According to r2SCAN, GeNa₂O₆Te [R3, No. 146] has a net moment of 0.00 μB per atom.

At the r2SCAN+rVV10 level, HfMo₃₁S₆₄ [P-6m2, No. 187] shows a net moment of 0.00 μB per atom.